Simulation summary

According to HSE06 (relaxed in HSE06) + transition-state theory with r2SCAN prefactors, amorphous indium tungsten zinc oxide (In:W:Zn = 3:1:2 in atomic ratio) with interstitial hydrogen (model 3 (155 atoms/cell)) (remark: a learned potential made the glass; the activation energy is too high, to judge by measurements on In-Ga-Zn oxides) has a log10 of the defect's diffusivity in cm²/s (at 100 °C, Fermi level at the conduction band minimum, with trapping at charge -1) of -18.1, a log10 of the defect's diffusivity in cm²/s (at 200 °C, Fermi level at the conduction band minimum, with trapping at charge -1) of -14.6, a log10 of the defect's diffusivity in cm²/s (at 300 °C, Fermi level at the conduction band minimum, with trapping at charge -1) of -12.3 and a log10 of the defect's diffusivity in cm²/s (at 400 °C, Fermi level at the conduction band minimum, with trapping at charge -1) of -10.7.
At the r2SCAN + transition-state theory level, amorphous indium gallium zinc oxide (In:Ga:Zn = 3:1:1 in atomic ratio) with interstitial hydrogen (model 6 (168 atoms/cell)) (remark: a learned potential made the glass; the activation energy is too high, to judge by measurements) shows a log10 of the defect's diffusivity in cm²/s (charge +1, at 100 °C) of -20.6, a log10 of the defect's diffusivity in cm²/s (charge +1, at 200 °C) of -16.8, a log10 of the defect's diffusivity in cm²/s (charge +1, at 300 °C) of -14.3 and a log10 of the defect's diffusivity in cm²/s (charge +1, at 400 °C) of -12.5.
According to HISS + transition-state theory with r2SCAN prefactors, amorphous indium gallium zinc oxide (In:Ga:Zn = 1:4:1 in atomic ratio) with interstitial hydrogen (model 2 (174 atoms/cell)) (remark: a learned potential made the glass; the activation energy is too high, to judge by measurements) has a log10 of the defect's diffusivity in cm²/s (charge +1, at 100 °C) of -22.7.
According to HSE06 (relaxed in HSE06) + transition-state theory with r2SCAN prefactors, amorphous indium gallium zinc oxide (In:Ga:Zn = 2:1:2 in atomic ratio) with interstitial hydrogen (model 5 (161 atoms/cell)) (remark: a learned potential made the glass; the activation energy is too high, to judge by measurements) has a log10 of the defect's diffusivity in cm²/s (charge +1, at 100 °C) of -19.5, a log10 of the defect's diffusivity in cm²/s (charge +1, at 200 °C) of -15.6 and a log10 of the defect's diffusivity in cm²/s (charge +1, at 300 °C) of -13.1.
At the HISS + transition-state theory with r2SCAN prefactors level, H interstitial defect in a-In-Ga-Sn-Zn-O (In:Ga:Sn:Zn = 2:1:1:2 at.) (model 2 (145 atoms/cell)) (remark: a learned potential made the glass; the activation energy is too high, to judge by measurements on In-Ga-Zn oxides) shows a log10 of the defect's diffusivity in cm²/s (charge +1, at 100 °C) of -19.1, a log10 of the defect's diffusivity in cm²/s (charge +1, at 200 °C) of -15.3, a log10 of the defect's diffusivity in cm²/s (charge +1, at 300 °C) of -12.9 and a log10 of the defect's diffusivity in cm²/s (charge +1, at 400 °C) of -11.2.